Task: estimate the DFT (r2SCAN) result for P-site-doped AlP (F-43m) with 3.8×10²⁰ Ge atoms per cm³ (1.56% of that sublattice) (periodic array of neutral dopants, at the undoped r2SCAN lattice, site symmetry 3m, no spin-orbit coupling) (remark: not checked against measurements; another form is close in energy, and other methods may prefer it; the valence band edge is ill-defined).
Answer: calculated mean energy of the second-lowest minority-spin Ge p level in the gap (above the valence band edge) 0.61 eV, calculated bottom of the second-lowest minority-spin Ge p level in the gap (above the valence band edge) 0.49 eV, calculated top of the second-lowest minority-spin Ge p level in the gap (above the valence band edge) 0.76 eV, filling of the second-lowest minority-spin Ge p level in the gap 1.0 % and share on Ge of the second-lowest minority-spin Ge p level in the gap 35 %